Simulation summary

| Compound | Symmetry | Theory | Result |
|---|---|---|---|
| CeAu3Al7 | R-3c | r2SCAN | interband ε2 (3 eV) 20; interband ε2 (5 eV) 7.1 |
| BaIrPd2Ga4 | R-3m | r2SCAN | interband ε2 (3 eV) 7.8; interband ε2 (5 eV) 7.4 |
| tetragonal Ga$_2$Rh$_4$NiFe | P4/mmm, no. 123 | r2SCAN | interband ε2 (0.5 eV) 10; interband ε2 (0.75 eV) 15; interband ε2 (1 eV) 21; interband ε2 (1.25 eV) 30; interband ε2 (1.5 eV) 33; interband ε2 (2 eV) 30 |
| monoclinic ZnAgY | C2/m, no. 12 | r2SCAN | interband ε2 (0.5 eV) 86; interband ε2 (0.75 eV) 60; interband ε2 (1 eV) 39; interband ε2 (1.25 eV) 26; interband ε2 (1.5 eV) 17; interband ε2 (2 eV) 10 |
| MnCo2 | Fd-3m | r2SCAN | interband ε2 (0.5 eV) 24; interband ε2 (0.75 eV) 14; interband ε2 (1 eV) 21; interband ε2 (1.25 eV) 29; interband ε2 (1.5 eV) 26; interband ε2 (2 eV) 20 |
| orthorhombic Ni$_2$Fe | Immm, no. 71 | r2SCAN | interband ε2 (0.5 eV) 28; interband ε2 (0.75 eV) 18; interband ε2 (1 eV) 20; interband ε2 (1.25 eV) 28; interband ε2 (1.5 eV) 35; interband ε2 (2 eV) 29 |
| LaScCu2Sn2 | P-3m1 | r2SCAN | interband ε2 (3 eV) 11; interband ε2 (5 eV) 9.6 |
| trigonal Al$_2$Ga$_2$MgSr | P$\bar{3}$m1, no. 164 | r2SCAN | interband ε2 (0.5 eV) 56; interband ε2 (0.75 eV) 24; interband ε2 (1 eV) 18; interband ε2 (1.25 eV) 17; interband ε2 (1.5 eV) 21; interband ε2 (2 eV) 23 |
| tetragonal Bi$_4$CuRh$_3$Sr$_2$ | P$\bar{4}$m2, no. 115 | r²SCAN+rVV10 | interband ε2 (0.5 eV) 55; interband ε2 (0.75 eV) 37; interband ε2 (1 eV) 27; interband ε2 (1.25 eV) 20; interband ε2 (1.5 eV) 16; interband ε2 (2 eV) 9.5 |
| tetragonal ZnAu$_6$Ca | P4/mmm, no. 123 | r2SCAN | interband ε2 (3 eV) 7.3; interband ε2 (5 eV) 5.2 |
| hexagonal HfNi$_2$Si | P6$_3$/mmc, no. 194 | r2SCAN | interband ε2 (3 eV) 12; interband ε2 (5 eV) 11 |
| tetragonal ZnCoTi$_4$ | P4/mmm, no. 123 | r2SCAN | interband ε2 (0.5 eV) 49; interband ε2 (0.75 eV) 38; interband ε2 (1 eV) 37; interband ε2 (1.25 eV) 32; interband ε2 (1.5 eV) 27; interband ε2 (2 eV) 29 |